We ran DFT (PBEsol) on Ta2O5 (space group Pmm2) (-0.5% uniaxial strain along [001]) and found that its computed band gap is 1.96 eV. Measurements on unstrained Ta2O5 (phase not stated) find a band gap of 3.9 eV.